Calculated properties

BaVS3, (110) slab, thickness of about 11 Å, with substitution of the outermost S by O / PBEsol / net spin moment 0.10 μ_B/atom
Cr4Ga [I4/m], (100) surface, 9.5 Å film / r²SCAN (remark: doubtful) / net spin moment 0.01 μ_B/atom
CuNiO2 [#12] / HSE12s (remark: doubtful) / net spin moment 0.25 μ_B/atom
Ca2MnO4(010) surface [#55], d_slab = 9.2 Å / r²SCAN / net spin moment 0.43 μ_B/atom